DFT results

With ωB97M-V/SMD//B3LYP-D4, we obtain for the attack of OH⁻ on Si(OH)₃-CH₂CH₂SiH₃ (a cluster representing SiC or SiCO) with Si–C cleavage in water (extra explicit waters: 3, etchant: 1 M, mechanism: associative) (remark: this method missed its lab check) an electronic energy change on forming the reactant complex from the isolated reactants of -77.1 kJ mol⁻¹, a relative electronic energy of TS1 (Si–O bond forming, separated reactants = 0) of -22.8 kJ mol⁻¹, an E_elec rel. to isolated reactants (INT, adduct) of -49.1 kJ mol⁻¹, a ΔE(TS2, Si–C cleavage + H transfer) vs. separated reactants of 58.7 kJ mol⁻¹ and a ΔEel(separated reactants → product complex) of -172.2 kJ mol⁻¹. Calculations on the reaction C-H* + RuO4 → C-(RuO4·H)* at a full inhibitor layer of pivalic acid (bound by tBuCOOH + OH* → C5H9O2* + H2O; 0.7 per nm²) on SiOCH model surface of methylated a-SiO₂ (2.8 Si-CH₃/nm², 1.4 OH/nm²) (supercell area 1.45 nm², p_gas = 10 Pa) with transition-state theory on HSE06-D3(BJ)//r2SCAN+rVV10 (remark: not checked against measurements; one patch of a glass that a learned potential made; the slab may have a lower form; with estimated vibrations) yield a log10 of the rate constant from the adsorbed state in s⁻¹ at 250 °C of -1.2. With r2SCAN meta-GGA, we obtain for a Ga atom (with a share of the trapped electrons; neighbours O at 1.85, 1.85 and 1.86 Å; nearest metal In at 2.67 Å; 1.6 Å from the defect) at an O vacancy (charge 0; the missing O was bonded to 2 In, 1 Ga and 1 Zn; nearest metals In at 1.4 Å, Ga at 1.6 Å, In at 2.5 Å, Zn at 2.6 Å and Ga at 3.7 Å) in a-InGaZnO (In:Ga:Zn = 1:3:2) (remark: a learned potential made the glass) a gain ΔNs in sphere-integrated s-state occupation, referenced to the same atom in the defect-free system of 0.05. With HSE06 + Boltzmann transport with a constant mean free path, we obtain for HfCo₂Si₂ (space group I4/mmm, No. 139) (relaxed using the r2SCAN functional) (remark: not checked against measurements) a Δρ⊥/ρ0 (orbital, averaged over three axes, Bλ = 100 T·nm) of 0.79 %, a Δρ⊥/ρ0 (orbital, averaged over three axes, Bλ = 1000 T·nm) of 30 %, a longitudinal orbital MR ratio [ρ(B) − ρ(0)]/ρ(0) at Bℓ = 100 T nm, three-axis mean of 0.34 % and a longitudinal orbital MR ratio [ρ(B) − ρ(0)]/ρ(0) at Bℓ = 1000 T nm, three-axis mean of 11 %. Calculations on cleavage along a (101̄0) plane decorated with H interstitials in Si₃N₄ (space group P6₃/m, No. 176) (β-Si3N4-type structure, 4.53 H per nm² or 1 per primitive cell of the plane, neutral cell, cut between atomic planes 1.24 Å apart, with Si outermost on both sides, with H in the crystal before cleaving) with r2SCAN meta-GGA yield a q_Bader(H) of 0.41 e, a shortest H-N interatomic distance of 1.04 Å, a magnetic moment on the H atom of 0.03 Bohr magnetons and an out-of-plane expansion at the sheet of 0.00 Å. With rev-vdW-DF2, we obtain for the reaction Ti(cyclo[CCHCHCHCH])(CH3)2(Cp)* → Ti(CH3)2(Cp)* + cyclo[CCHCHCHCH]* on Si-terminated C54-TiSi2(111) (remark: this method missed its lab check; the path may rise further; only an estimate, as no saddle converged) an ETS − EIS, with the adsorbed reactant as initial state of 0.90 eV. With r2SCAN with semicore states, we obtain for the 36 Zn atoms in a-InGaZnO (In:Ga:Zn = 1:1:2) (defect-free, melt-quenched sample 4) (remark: such values missed their lab check; a learned potential made the glass) a site-averaged absolute value of C_Q for ⁶⁷Zn (all Zn sites) of 23.5 MHz, a mean absolute ⁶⁷Zn C_Q of the 25 ZnO4 sites of 23.1 MHz and a mean absolute ⁶⁷Zn C_Q of the 9 ZnO5 sites of 18.2 MHz. With PBEsol on r2SCAN geometries, we obtain for the model's 3 N atoms bonded to four Ta and one Hf in the electrode in a stack of a-HfO₂ between two TaN(001) contacts (remark: atoms' shifts narrowly missed their lab check; one small model of the interface) a mean initial-state N 1s binding energy shift relative to the electrode-interior average of -0.76 eV, a minimum initial-state contribution to the N 1s binding-energy shift, measured from the mean line inside the electrode of -0.86 eV and a N 1s ΔBE (initial state, max) vs. the electrode-interior average of -0.66 eV.